Computed values

Calculations on the reaction [C2F3O2]* + Mo(CO)6 → [C2F3O2]Mo(CO)5* + CO at a full inhibitor layer of CF3COOH (bound by CF3COOH + OH* → C2O2F3* + H2O; 3.6 per nm²), less one molecule per cell, on a-Al2O3 with a surface OH coverage of 7.2 per nm² (1.11 nm² periodic slab model) with HSE06-D3(BJ)//r2SCAN+rVV10 (remark: not checked against measurements; one patch of a glass that a learned potential made; the slab has a lower form) yield a saddle-point energy relative to the isolated reactants of 0.56 eV, a barrier height measured from the adsorbed state of 1.51 eV, a reaction energy from the separated reactants to the adsorbed products of 0.39 eV and a reaction energy including product desorption, relative to the separated reactants of 0.63 eV.
With r2SCAN+rVV10, we obtain for the reaction O-H* + MoO2Cl2 → O-MoO2Cl* + HCl at a full inhibitor layer of 3-hexyne (bound by hexyne + H* → C6H11*; 2.7 per nm²) on amorphous MoO3, OH coverage 4.1 nm⁻² (native MoOx model) (1.46 nm² periodic slab model) (remark: not checked against measurements; from a constrained structure, not a true saddle; one patch of a glass that a learned potential made; the products lie above the transition state) a saddle-point energy relative to the isolated reactants of 0.13 eV and a ΔE‡ shift of the TS level by the inhibitor (inhibited − uninhibited, best site on each) of 0.10 eV.
With r2SCAN+rVV10, we obtain for the reaction Mo(PhEt)2 → C16H19Mo* + H* (by C-H scission; Mo(PhEt)2 = bis(ethylbenzene)molybdenum) at a full inhibitor layer of trimethoxy(propyl)silane (bound by Si(nPr)(OMe)3 → SiC5H13O2* + CH2O* + ½ H2; 2.0 per nm²), less one molecule per cell, on clean W(110) (1.48 nm² periodic slab model) (remark: not checked against measurements; from a constrained structure, not a true saddle; the reference layer relaxed to a lower form) a saddle-point energy relative to the isolated reactants of -1.75 eV, a barrier height measured from the adsorbed state of 0.01 eV and a ΔE‡ shift of the TS level by the inhibitor (inhibited − uninhibited, best site on each) of 2.15 eV.
With r2SCAN+rVV10, we obtain for the reaction [CHO2]* + HfCp(NMe2)3 → NMe2* + [CHO2]Hf(C5H5)(NMe2)2* (HfCp(NMe2)3 = (cyclopentadienyl)tris(dimethylamido)hafnium) at a full inhibitor layer of HCOOH (bound by HCOOH → CHO2* + ½ H2; 7.6 per nm²) on clean Ru(0001) (1.57 nm² periodic slab model) (remark: not checked against measurements; a surface atom is drawn up, over an unknown barrier; from a constrained structure, not a true saddle) a saddle-point energy relative to the isolated reactants of 3.32 eV and a barrier height measured from the adsorbed state of 4.44 eV.
Calculations on the reaction O-H* + MoO2Cl2 → O-MoO2Cl* + HCl at a full inhibitor layer of butanoic acid (bound by nPrCOOH + OH* → C4H7O2* + H2O; 3.4 per nm²) on amorphous SiO2 with 4.1 OH per nm² (1.45 nm² cell) with HSE06-D3(BJ)//r2SCAN+rVV10 (remark: not checked against measurements; an unconfirmed saddle; one patch of a glass that a learned potential made; the slab has a lower form) yield a saddle-point energy relative to the isolated reactants of 0.87 eV and a barrier height measured from the adsorbed state of 1.73 eV.
With rev-vdW-DF2//r2SCAN+rVV10, we obtain for the reaction HfCl4 → HfCl3* + Cl* at a full inhibitor layer of butanal (bound by butanal → C4H7O* + ½ H2; 5.9 per nm²) on clean Mo(110) (1.54 nm² periodic slab model) (remark: not checked against measurements; includes a rearrangement of the surface; the top may be a constrained point on the way into the layer) a saddle-point energy relative to the isolated reactants of 0.53 eV and a ΔE‡ shift of the TS level by the inhibitor (inhibited − uninhibited, best site on each) of 3.37 eV.
With r2SCAN+rVV10, we obtain for the reaction Mo(C6H6)2 → Mo(C6H6)* + C6H6 on hydroxylated (-111) surface of monoclinic ZrO2, with 4.5 bridging OH groups per nm² (1.33 nm² periodic slab model) (remark: this method missed its lab check on barriers; a lower path may exist; a structure isn't fully relaxed; from a constrained structure, not a true saddle) a saddle-point energy relative to the isolated reactants of 1.36 eV.
With r2SCAN+rVV10, we obtain for the reaction MoOCl4 → MoOCl3* + Cl* at a full inhibitor layer of acetylacetone (enol) (bound by Hacac → C5H7O2* + ½ H2; 3.4 per nm²), less one molecule per cell, on bare TiN(100) (1.78 nm² cell) (remark: not checked against measurements; from a constrained structure, not a true saddle; its electronic state is in doubt) a saddle-point energy relative to the isolated reactants of -3.37 eV and a ΔE‡ shift of the TS level by the inhibitor (inhibited − uninhibited, best site on each) of 2.09 eV.
Calculations on the reaction Si-CH3 + H2O → Si-OH + CH4 of one molecule with one Si-CH3 bond in carbon-doped oxide (SiCOH) with one CH3 for every three Si (amorphous Si30C10O55H30 model) (at one 1.83 Å bond picked as typical, with the attacked Si bonded to O at 1.61, O at 1.62, O at 1.64 and C at 1.83 Å, and the leaving C to 3 H and 1 Si at angles of 110°, 111° and 112° to the bond) with rev-vdW-DF2 on r2SCAN+rVV10 geometries (remark: barely checked against measurements; the glass is a bond-switching model; probably about 0.2 eV too low, to judge by coupled cluster on molecules) yield an ETS (vs. free gas + empty glass) of 1.73 eV and a barrier height from the molecule's lowest-energy configuration adjacent to the bond of 1.99 eV.
Calculations on the reaction N-H* + HfCp2Me2 → N-Hf(C5H5)2Me* + CH4 (HfCp2Me2 = bis(cyclopentadienyl)dimethylhafnium) at a full inhibitor layer of acetic acid (bound by AcOH + NH2* → C2H3O2* + NH3; 4.3 per nm²) on NH2/NH-terminated amorphous Si3N4 (4.3 NH2/nm², 4.3 NH/nm²) (1.16 nm² periodic slab model) with r2SCAN+rVV10 (remark: not checked against measurements; from a constrained structure, not a true saddle; its edge-sharing tetrahedra may be unusually reactive; one patch of a glass that a learned potential made; the slab has a lower form) yield a saddle-point energy relative to the isolated reactants of 1.01 eV, a barrier height measured from the adsorbed state of 1.87 eV and a ΔE‡ shift of the TS level by the inhibitor (inhibited − uninhibited, best site on each) of 0.95 eV.
Calculations on the reaction HfCl4 → HfCl4* (between the inhibitors) at a full inhibitor layer of (dimethylamino)trimethylsilane (bound by SiMe3(NMe2) → SiC3H9* + C2H6N*; 1.3 per nm²) on bare C54 TiSi2(001) surface (1.57 nm² periodic slab model) with rev-vdW-DF2//r2SCAN+rVV10 (remark: not checked against measurements; the inhibitors move aside, over an unknown barrier; the slab has a lower form; the top may be a constrained point on the way into the layer) yield a saddle-point energy relative to the isolated reactants of -0.55 eV and a barrier height measured from the adsorbed state of 0.01 eV.
Calculations on the reaction MoCl5 → MoCl4* + Cl* at a full inhibitor layer of ethanol (bound by EtOH + OH* → C2H5O* + H2O; 4.7 per nm²) on amorphous Ta2O5 with 4.7 OH per nm² (1.27 nm² cell) with HSE06-D3(BJ)//r2SCAN+rVV10 (remark: not checked against measurements; an unconfirmed saddle; one patch of a glass that a learned potential made; the slab has a lower form) yield a saddle-point energy relative to the isolated reactants of -0.36 eV and a barrier height measured from the adsorbed state of 0.31 eV.
With HSE06-D3(BJ)//r2SCAN+rVV10, we obtain for the reaction O-H* + MoCl5 → O-MoCl4* + HCl at a full inhibitor layer of butanethiol (bound by BuSH + OH* → C4H9S* + H2O; 4.1 per nm²), less one molecule per cell, on W native oxide, modeled as a-WO3 with 4.1 OH/nm² (1.46 nm² periodic slab model) (remark: not checked against measurements; from a constrained structure, not a true saddle; one patch of a glass that a learned potential made; the constraint may raise the top; the true top may be higher) a saddle-point energy relative to the isolated reactants of -0.31 eV, a barrier height measured from the adsorbed state of 1.22 eV and a ΔE‡ shift of the TS level by the inhibitor (inhibited − uninhibited, best site on each) of -0.06 eV.
With r2SCAN on r2SCAN+rVV10 geometries, we obtain for the reaction Si-O + HF → Si-F + H-O of one molecule with one Si-O bond in Si22C22O33H66 model of organosilicate glass (SiCOH) with a methyl-to-silicon ratio of 1 (one bond selected for low ETS, r = 1.63 Å, θ(Si–O–Si) = 132°, nearest neighbors of attacked Si: 3 O and 1 C, of leaving O: 2 Si) (remark: barely checked against measurements; the glass is a bond-switching model; probably about 0.2 eV too low, to judge by coupled cluster on molecules; the highest of 2 saddles; a higher saddle may lie on the way) an ETS (vs. free gas + empty glass) of 0.68 eV and a barrier height from the molecule's lowest-energy configuration adjacent to the bond of 1.12 eV.
Calculations on the reaction O-[C3H9Si]* + HfCpCl3 → O-Hf(C5H5)Cl2* + [C3H9Si]Cl (HfCpCl3 = trichloro(cyclopentadienyl)hafnium) at a full inhibitor layer of (dimethylamino)trimethylsilane (bound by SiMe3(NMe2) + H* → SiC3H9* + C2H7N; 2.5 per nm²) on a-HfO2 with a surface OH coverage of 6.7 per nm² (1.19 nm² periodic slab model) with r2SCAN+rVV10 (remark: not checked against measurements; from a constrained structure, not a true saddle; one patch of a glass that a learned potential made; the products lie above the transition state) yield a saddle-point energy relative to the isolated reactants of -0.04 eV.
Calculations on the reaction Hf(NMe2)4 → C8H23HfN4* + H* (by C-H scission; Hf(NMe2)4 = tetrakis(dimethylamido)hafnium) at a full inhibitor layer of butyl(dimethylamino)dimethylsilane (bound by SiMe2(nBu)(NMe2) → SiC8H20N* + ½ H2; 1.3 per nm²), less one molecule per cell, on clean Cu(111) (1.48 nm² periodic slab model) with rev-vdW-DF2//r2SCAN+rVV10 (remark: not checked against measurements) yield a saddle-point energy relative to the isolated reactants of -0.23 eV and a barrier height measured from the adsorbed state of 0.84 eV.
Calculations on the reaction Ru(EtCp)2 → C14H17Ru* + H* (by C-H scission; Ru(EtCp)2 = bis(ethylcyclopentadienyl)ruthenium) at a full inhibitor layer of butanethiol (bound by BuSH → C4H9S* + ½ H2; 6.1 per nm²), less one molecule per cell, on clean Co(0001) (1.47 nm² periodic slab model) with rev-vdW-DF2//r2SCAN+rVV10 (remark: not checked against measurements; an unconfirmed saddle) yield a saddle-point energy relative to the isolated reactants of 1.15 eV, a barrier height measured from the adsorbed state of 1.64 eV and a ΔE‡ shift of the TS level by the inhibitor (inhibited − uninhibited, best site on each) of 1.53 eV.
With r2SCAN+rVV10, we obtain for the reaction Si-O + HF → Si-F + H-O of one molecule with one Si-O bond in non-crystalline SiOₓ of composition x = 1.5 (Si44O66 cell) (avg. over 3 typical bond sites) (remark: barely checked against measurements; the glass is a bond-switching model; probably about 0.2 eV too low, to judge by coupled cluster on molecules) an ETS (vs. free gas + empty glass) of 1.00 eV and a barrier height from the molecule's lowest-energy configuration adjacent to the bond of 1.51 eV.
Calculations on the reaction Si-CH3 + H2O → Si-OH + CH4 of one molecule with one Si-CH3 bond in hydrogenated amorphous silicon carbide (SiC:H) with 42% H (modelled as Si40C44H60) (at one 1.89 Å bond picked for a low product, with the attacked Si bonded to 3 C and 1 Si, and the leaving C to 3 H and 1 Si at angles of 107°, 107° and 119° to the bond) with r2SCAN on r2SCAN+rVV10 geometries (remark: barely checked against measurements; the glass is a bond-switching model; probably about 0.2 eV too low, to judge by coupled cluster on molecules) yield an ETS (vs. free gas + empty glass) of 2.08 eV and a barrier height from the molecule's lowest-energy configuration adjacent to the bond of 1.42 eV.